Simulation summary

When Mg₃PdCu₂In₃ (P6̄2m, hexagonal) is calculated with r2SCAN, the Pd 4d electron count per atom (filled states) is 9.6, the mean energy of the filled palladium 4d states measured from the Fermi level is -3.53 eV, the Cu 3d electron count per atom (filled states) is 9.8, the mean energy of the filled copper 3d states measured from the Fermi level is -3.21 eV, the In 5s electron count per atom (filled states) is 1.4 and the mean energy of the filled indium 5s states measured from the Fermi level is -5.71 eV.

When ZrWMo (Imma) is calculated with r2SCAN, the Zr 4d electron count per atom (filled states) is 2.9, the mean energy of the filled zirconium 4d states measured from the Fermi level is -1.70 eV, the W 5d electron count per atom (filled states) is 4.9, the mean energy of the filled tungsten 5d states measured from the Fermi level is -2.27 eV, the Mo 4d electron count per atom (filled states) is 5.3 and the mean energy of the filled molybdenum 4d states measured from the Fermi level is -2.28 eV.

We ran r2SCAN on Sc₃Sn₄ (Cmcm, orthorhombic) and found that its Sc 3d electron count per atom (filled states) is 1.9, its mean energy of the filled scandium 3d states measured from the Fermi level is -1.54 eV, its Sn 5s electron count per atom (filled states) is 1.4, its mean energy of the filled tin 5s states measured from the Fermi level is -7.41 eV, its Sn 5p electron count per atom (filled states) is 3.0 and its mean energy of the filled tin 5p states measured from the Fermi level is -2.69 eV.

When BaIn₂Ga₂ (I4/mmm, tetragonal) is calculated with r2SCAN, the Ba 5p electron count per atom (filled states) is 5.9, the mean energy of the filled barium 5p states measured from the Fermi level is -14.08 eV, the In 5s electron count per atom (filled states) is 1.1, the mean energy of the filled indium 5s states measured from the Fermi level is -5.56 eV, the In 5p electron count per atom (filled states) is 2.1 and the mean energy of the filled indium 5p states measured from the Fermi level is -3.40 eV.